DFT results

Fe$_{2}$GeO (space group Cmmm) by PBE+U (remark: doubtful: it relaxed to a cell whose proportions differ from the given one's by over 8%) => N(E) within ~0.2 eV of E$_{F}$ 0.397 states/eV per atom, mean Fermi speed 5.014 10⁵ m/s, spin polarization near the Fermi level -13.70 %, highest spin moment of any atom 3.496 μB
Sr$_{2}$NCl (strontium nitride chloride) (space group R$\bar{3}$m) by HSE06@PBE => calculated band gap E$_{g}$ 2.94 eV